triclinic RbBr3 (rubidium tribromide) (#2), in the unit cell of KBr3
functional: DFT-HSE06
lowest optical phonon at the zone centre (negative if imaginary): 19.30 cm⁻¹

rhombohedral Sn6GeSi3 (#160)
functional: GFN1-xTB (tight binding)
lowest optical phonon at the zone centre (negative if imaginary): 19.59 cm⁻¹